Simulation summary

With r²SCAN, we obtain for PdAuZn6 [C2/m, no. 12] a C44 of 17.9 GPa, a C55 of 48.2 GPa, a C66 of 52.1 GPa, a C15 of -7.1 GPa, a C25 of 13.9 GPa and a C35 of 22.2 GPa.
With r²SCAN, we obtain for Ca2Cu3AgAl4 [P-4m2, no. 115] a formation enthalpy of -0.26 eV per atom.
Calculations on Cr3RhP4 [Pm, no. 6] with r²SCAN yield a Cr–P nearest-neighbor distance of 2.33 Å and a Rh–P nearest-neighbor distance of 2.41 Å.
With r²SCAN+rVV10, we obtain for Ba2Bi3Sb2 [C2/m, no. 12] a 5p orbital population per Ba atom (occupied states) of 6.0, an occupied Ba 5p band center relative to the Fermi level of -14.07 eV, a 6s orbital population per Bi atom (occupied states) of 1.9, an occupied Bi 6s band center relative to the Fermi level of -10.79 eV, a 6p orbital population per Bi atom (occupied states) of 3.5 and an occupied Bi 6p band center relative to the Fermi level of -2.43 eV.
Calculations on CaNpZrO6 [P-31c] with r²SCAN yield a formation enthalpy of -3.33 eV per atom.
With r²SCAN, we obtain for Ni2Ir [Immm, no. 71] an ε_2 at 3 eV excluding the intraband (Drude) term of 16 and an ε_2 at 5 eV excluding the intraband (Drude) term of 5.2.
Calculations on Ca3ScPt4 [P4/mmm, no. 123] with r²SCAN yield a hyperbolic bandwidth of 0.00 eV and an interband ε_2 averaged over 800–2500 nm of 43.
Calculations on MgAg5Zn4 [P4/mmm, no. 123] with r²SCAN yield an ε_2 at 3 eV excluding the intraband (Drude) term of 11 and an ε_2 at 5 eV excluding the intraband (Drude) term of 2.8.
Calculations on iron(II) bromide [C2/m, no. 12] with r²SCAN+U+rVV10 shifted to the HSE06 gap yield a direct-transition absorption onset at α = 1 × 10⁴ cm⁻¹ of 3.31 eV, a calculated onset–gap separation (E_onset − E_gap) of 0.15 eV, a direct-transition absorption onset at α = 10 × 10⁴ cm⁻¹ of 4.32 eV, a direct optical absorption coefficient α at λ = 589 nm of 0.00 per μm and an ideal PCE at 0.5 μm absorber thickness (direct transitions only) of 1.9 %.
Calculations on La2PN [P2/c] with r²SCAN yield an effective hole mass along a direction 3° from the a axis of 0.48 m_0, a hole effective mass at 3° from the c* axis of 0.58 m_0 and a b-axis hole effective mass of 0.75 m_0.
Calculations on the Mössbauer signal from 119Sn nuclei in Ag2NiSnF8 [P2/m, no. 10] with r²SCAN yield a Sn Mössbauer isomer shift with respect to CaSnO3 or SnO2 of -0.17 mm/s, a tin quadrupole splitting Δ of -0.65 mm/s, a principal EFG component V_zz at the Sn site of 7.80 ×10²¹ V/m² and an EFG asymmetry parameter η at the Sn site of 0.28.
Calculations on Li3Sc3GeSe8 [R-3m] with r²SCAN yield a calculated band gap E_g of 0.00 eV.